Y2Co4SiGe (space group C2/m), periodic 2/2 multilayer
functional: GGA-PBEsol
mean Si–neighbor distance (5 nearest neighbors): 2.272 angstrom
mean Ge–neighbor distance (5 nearest neighbors): 2.326 angstrom